First-principles data

Compound & Symmetry & Case & Functional & Remark & Result \\
\hline
Zr5InPb3 & P63/mcm, no. 193 & (11-20) slab & r2SCAN & - & work function 3.95 eV \\
YBiO4 & P2/c & - & HSE06 & - & computed E_gap 2.15 eV \\
TbAgSe2 & I41md, no. 109 & - & rev-vdW-DF2 & - & volume per atom 24.6 Å3/atom \\
CuHg2GaTe4 & I-42m, no. 121 & - & HSE06+D3 & - & net magnetization 0.00 μ_B/atom \\
TmCu4Ag & F-43m, no. 216 & Va_{Cu}^{0} center, Cu-rich & r2SCAN & - & defect formation energy 1.14 eV \\
Sc10Ga3Te3 & P-62m, no. 189 & - & r2SCAN & - & maximum magnetic moment on an individual atom 0.19 μB; μ_0M_s 0.00 T; unsigned degree of spin polarisation at E_F 0.00 %; energy of the lowest non-ferromagnetic order relative to the ferromagnetic state -5 meV per magnetic atom \\
Tc3Pd & P63/mmc & - & r2SCAN & - & formation energy per atom -0.09 eV/atom \\
Ba4HfTi3O12 & I4mm & - & HSE06 & - & net magnetization 0.00 μ_B/atom \\
MnFe & Pmma & (100) surface, slab: large & RPBE & relaxed again to a b axis 7% shorter than its try's & N adsorption energy (RPBE) -1.00 eV; O adsorption energy (RPBE) -1.05 eV; ΔE_N* − ΔE_O* (RPBE) 0.051 eV \\
Pd5SnTe2 & I4/mmm, no. 139 & - & r2SCAN & - & net magnetization 0.00 μ_B/atom \\
Tb4CuS3 & R-3m & (01-18) surface & r2SCAN & - & work function 2.77 eV \\
alpha-Ta3P & - & (210) slab & r2SCAN & - & work function 3.64 eV \\
CdZn2S3 & Cc, no. 9 & (010) slab & band alignment in G0W0 (on r2SCAN's bands) & - & IP (G0W0) 7.22 eV; E_vac − E_CBM (G0W0, most stable face) 4.07 eV \\
Gd3Ni6In2 & Im-3m & - & r2SCAN & - & lowest energy change on exchanging the positions of two dissimilar atoms 0.90 eV \\
Ti2NbO6 & P42/mnm, no. 136 & Va_{O}^{0} center, O-rich & r2SCAN & - & defect formation energy 5.91 eV \\
Os3PtAl4 & Pmmm, no. 47 & (001) slab & r2SCAN & - & surface energy γ 2.33 J/m^2 \\